When Rb2VOF4 (Cmcm) is calculated with PBE+U, the formation energy is -3.00 eV/atom.
We ran DFT (PBEsol) on trigonal LiNaSe2 (P3m1) and found that its formation energy is -0.81 eV/atom.
When ScInAl2N4 (Pm) is calculated with PET-MAD-S 1.6 (machine-learned potential), the formation energy is -1.22 eV/atom.
We ran DFT-LDA on hexagonal Mo2S8SnV (P-6m2) (remark: doubtful: it includes the strain energy of another functional's geometry) and found that its formation energy is -0.86 eV/atom.
As measured, GaSe (phase not stated) has a formation enthalpy of -145 kJ/mol, or -0.7514 eV/atom (single crystal, 298.15 K, combustion and synthesis calorimetry). We ran rVV10 on β-GaSe (P63/mmc) (remark: doubtful: it includes the strain energy of another functional's geometry) and found that its formation energy is -0.54 eV/atom.
When orthorhombic AsISrZn (Pmm2) is calculated with TPSS (remark: doubtful: it includes the strain energy of another functional's geometry), the formation energy is -0.74 eV/atom.
When InGa2AlO6 (R3) is calculated with MACE-MPA-0+D3(BJ) (machine-learned potential), the formation energy is -2.27 eV/atom.
When trigonal LuO3Y (P-3m1) is calculated with RPBE (remark: doubtful: it includes the strain energy of another functional's geometry), the formation energy is -3.36 eV/atom.
When Na2BiAsSnS6 (P3) is calculated with DFT-LDA, the formation energy is -0.65 eV/atom.
When orthorhombic GeNbO4 (Cmmm) is calculated with r2SCAN meta-GGA, the formation energy is -2.29 eV/atom.
When MoZrN2 (P-6m2) is calculated with DFT-LDA, the formation energy is -1.29 eV/atom.
When orthorhombic PbSSeZn (Pmm2) is calculated with MACE-MPA-0 (machine-learned potential), the formation energy is -0.46 eV/atom.
Experiment gives AgBiS2 (phase not stated) a formation enthalpy of -118.6 kJ/mol (298 K, EMF). We ran revPBE+D3 on AgBiS2 (R-3m) and found that its formation energy is -0.35 eV/atom.
When In3GaTe2Se2 (P3m1) is calculated with PBE+D3(BJ), the formation energy is -0.37 eV/atom.
When tetragonal BiGaGeSe4 (I-4m2) is calculated with optB88-vdW, the formation energy is -0.21 eV/atom.
When hexagonal N5V2W3 (P-6m2) is calculated with PET-MAD-S 1.6 (machine-learned potential), the formation energy is -0.69 eV/atom.
We ran r²SCAN+D4 on tetragonal Hg4MgS5 (I-4) (remark: doubtful: it includes the strain energy of another functional's geometry) and found that its formation energy is -0.52 eV/atom.
We ran DFT (PBE) on TaWRu (P3m1) and found that its formation energy is 0.15 eV/atom.
We ran DFT (PBE) on hexagonal NbReTe4 (P-6m2) (remark: doubtful: it includes the strain energy of another functional's geometry) and found that its formation energy is -0.07 eV/atom.
In the lab, BaSi2 (Pnma) shows a formation enthalpy of -36.6 kcal/mol, or -0.529 eV/atom (298 K). We ran PET-OMAD-S (machine-learned potential) on hexagonal BaSi2 (barium disilicide) (P6/mmm) and found that its formation energy is -0.39 eV/atom.
When rhombohedral Li2NbO6Sb (R-3) is calculated with WC (remark: doubtful: it includes the strain energy of another functional's geometry), the formation energy is -2.17 eV/atom.
We ran DFT-LDA on trigonal Sc8Se3Te (P3m1) and found that its formation energy is -0.98 eV/atom.
When trigonal C4Ge2Si5Sn (P3m1) is calculated with PET-OMAD-S (machine-learned potential), the formation energy is 0.28 eV/atom.
When Cu4Cl2(OH)6 (atacamite, Pnma) is measured, the formation enthalpy is -396.2 kcal/mol. We ran DFT-LDA on rhombohedral ClCu2H3O3 (R-3m) (remark: doubtful: it includes the strain energy of another functional's geometry) and found that its formation energy is -0.98 eV/atom.